Computed values

formula & symmetry & system & method & remark & result \\
\hline
θ-aluminum(III) oxide & C2/m & missing Al atom (V$_{Al}$), charge +2, spin 3/2, on the Al site with 4 O at a mean 1.77 Å, about C1 symmetry, nucleus: Al with 6 O at 1.78 to 2.10 Å, part of the defect, 3.49 Å from the atom with the most spin & HSE06 & a lower, rearranged state exists; the state is in doubt; the ground state is unsure; the isotropic part lacks core polarization & isotropic ²⁷Al hyperfine coupling a -11.0 MHz; axial ²⁷Al hyperfine coupling b (A∥ = a + 2b) 0.47 MHz \\
fragmentation pathway [AlCl₂(PH₃)]⁺ → AlCl(PH₃) + [Cl]⁺ (gas phase) & - & - & ωB97M-V//ωB97X-D3(BJ) & not checked against measurements & dissociation energy at 0 K 10.02 eV \\
bare, unpassivated (110) RuAl & - & Zn atom (in C2H5Zn; bonded to C, and to 2 Ru of the surface) of reacted ZnEt2 (split into C2H5Zn (on Ru) and C2H5 (on Ru)), surface coverage 1.00 nm⁻² & r²SCAN+rVV10 & other products may be lower & bond length Zn-C 1.96 Å; shortest bond length Zn-Ru (to the surface) 2.50 Å; longest bond length Zn-Ru (to the surface) 2.56 Å; height above the adsorbate-free surface's top heavy atom 2.0 Å \\
Al$_{0.25}$Ga$_{0.75}$N/Si$_{3}$N$_{4}$ heterostructure formed on the polar surfaces of Al$_{0.25}$Ga$_{0.75}$N & - & Si atom (bonded to 4 N at 1.66 to 1.78 Å; 2.2 Å from the defect's centre; 2.7 Å into the amorphous Si3N4 from the interface at the N face (000-1) of Al0.25Ga0.75N) at an N vacancy (charge +3; 2.3 Å into the amorphous Si3N4 from the interface at the N face (000-1) of Al0.25Ga0.75N) in a stack & HSE06 ΔSCF & atoms' shifts narrowly missed their lab check; one small model of the interface; includes a wider rearrangement of the stack; the frozen core made Si's shifts 12% too large in test molecules & core-level Si 2p binding-energy shift (relative to the same atom without the defect) 0.68 eV \\
gaseous ZnCl2(AsH3) & - & name: (arsine)dichlorozinc & ωB97M-V//ωB97X-D3(BJ) & not checked against measurements & vertical ionization energy 10.41 eV; vertical electron affinity 0.05 eV; adiabatic electron affinity 0.92 eV; anion vertical detachment energy 2.27 eV \\
reaction in which HF, acting with the H$_{3}$O⁺ cation, splits the Ga–O bond of Ga(OH)$_{2}$(H$_{2}$O)–OSi(OH)$_{3}$ (a cluster model of gallium silicate) in water & - & 1 M pre-complexed etchant, +3 explicit H2O, new metal-ligand bond forms first & PBE0-D3(BJ)/SMD//B3LYP-D4 & this method missed its lab check; includes the metal's uptake of water; the metal may hold too few waters; forms with a further bridge, which can be much lower, were left out & Gibbs energy of the product complex relative to the separated reactants (25 °C) -37.2 kJ/mol \\
V_O defect in amorphous InGaZnO$_{4}$ generated with a cooling rate of 270 K/ps & - & N = 168 atoms, sample 2 & DD-PBE0 + transition-state theory with r²SCAN prefactors & a learned potential made the glass; not checked against measurements; corrected for the glass's own relaxation & log10 of the defect's diffusivity in cm²/s (charge +2, at 100 °C) -22.0; log10 of the defect's diffusivity in cm²/s (charge +2, at 200 °C) -16.9; log10 of the defect's diffusivity in cm²/s (charge +2, at 300 °C) -13.6; log10 of the defect's diffusivity in cm²/s (charge +2, at 400 °C) -11.5 \\
wurtzite Al0.75Sc0.25N with Ga on 16.7% of the cation sites & - & (0001) film at -2% biaxial strain, one quasi-random Al28Sc12Ga8N48 cell, uniform polarization reversal through the layered hexagonal structure & LDA & the same calculation in r2SCAN+rVV10 missed its lab check; real films switch at far lower fields & intrinsic coercive field from the path's steepest slope (forward) 35.6 MV/cm; intrinsic coercive field from the path's steepest slope (backward) 35.7 MV/cm \\
bare W(110) & - & N atom (in C8H23N4Zr; bonded to 2 C and Zr) of reacted Zr(NMe2)4 (split into C8H23N4Zr (on W) and H (on W)), coverage 0.88 per nm² & r²SCAN ΔSCF on r²SCAN+rVV10 geometries & not checked against measurements; other products may be lower & initial-state part of the N 1s shift (relative to N bonded to 2 C and Zr in gaseous Zr(NMe2)4, after adding the adsorbate-free surface's work function) 2.14 eV \\
Zr_Hf defect at the head-to-tail 90° (011) domain wall in Pca21 Hf$_{0.5}$Zr$_{0.5}$O$_{2}$ & - & a twin that exchanges b and c, by the operation (a,c,b), cations ordered in planes that alternate along a, charge 0, defect at (0, 0, 0) of the non-polar parent's cell, one defect per 75 Å² of wall & r²SCAN+rVV10 & - & shortest bond of Zr (at its best place at the wall) 2.03 Å; Bader charge of Zr (at its best place at the wall) 2.69 e; shortest bond of Zr (in its preferred domain) 2.03 Å; Bader charge of Zr (in its preferred domain) 2.69 e \\
gaseous CrOCl2⁻ & - & quartet, anion of: dichlorooxochromium & ωB97X-D3(BJ) & - & Hirshfeld charge on the Cr atom 0.39 e; Hirshfeld charge on the O atom -0.52 e; Hirshfeld charge on each Cl atom -0.43 e; Hirshfeld spin population on the Cr atom 2.96; Hirshfeld spin population on the O atom -0.08; Hirshfeld spin population on each Cl atom 0.06 \\
supported Mo_4 cluster on a single layer of MoSe$_{2}$ & - & most favorable adsorption geometry found, cluster unreacted with the surface & rev-vdW-DF2 & the same calculation in r2SCAN+rVV10 missed its lab check; rests on an intact structure that is metastable against reacting with the surface & binding energy per atom against isolated adatoms (positive if bound) 2.54 eV; energy to detach one atom as an isolated adatom 3.83 eV; energy per atom relative to the bulk metal 3.08 eV; binding energy per atom against free atoms (positive if bound) 3.68 eV; energy to split into adsorbed clusters of 2 and 2 atoms 3.22 eV \\
Ge–O hydrolysis (cluster: Ge(OH)$_{2}$F-OGe(OH)$_{3}$, model for: GeO$_{2}$, reagent and solvent: water) & - & pure water, 3 explicit water molecules added, via the associative pathway & ωB97M-V/SMD//B3LYP-D4 & this method missed its lab check; the change with temperature is unreliable & Gibbs energy barrier at 80 °C (largest rise from the reactants or any minimum reached first) 30.2 kJ/mol; log10 of the Eyring rate per bond in s⁻¹ (80 °C, in pure water) 8.4; Gibbs energy barrier at 160 °C (largest rise from the reactants or any minimum reached first) 46.0 kJ/mol; log10 of the Eyring rate per bond in s⁻¹ (160 °C, in pure water) 7.4 \\
interstitial O near the interface of amorphous Al2O3 on amorphous InGaZnO4 & - & 0.8 Å into the amorphous InGaZnO4 from interface 1, bonded to 1 O at charge +2, bonded to 1 Al + 1 Ga + 1 Zn at charge -2 & TASK & one site in one model; shallow levels aren't counted; includes a wider rearrangement of the stack; the defect moves or rebonds away from this site & stable charge with the Fermi level at the VBM of amorphous InGaZnO4 2 e; stable charge with the Fermi level at the CBM of amorphous InGaZnO4 -2 e \\
free-standing ($\bar{2}$01) nanosheet of β-Ga$_{2}$O$_{3}$ (C2/m) containing 6 layers of cations & - & 12.2 × 3.0 × 5.8 Å cell setting, 2×1 lateral supercell, uptake of 1 NH$_{3}$ per 45 Å² of each surface & r²SCAN+rVV10 & not checked against measurements & surface stress along the cell's 6.08 Å edge (positive if tensile) 2.08 N/m; surface stress perpendicular to the cell's 6.08 Å edge (positive if tensile) -1.44 N/m; magnitude of the shear surface stress along the cell's 6.08 Å edge 0.02 N/m \\
the reaction CH2CHCH2* → CH2CHCH* + H* on Ni(111) & - & - & rev-vdW-DF2 & not checked against measurements & reaction energy (each species adsorbed separately) 0.00 eV \\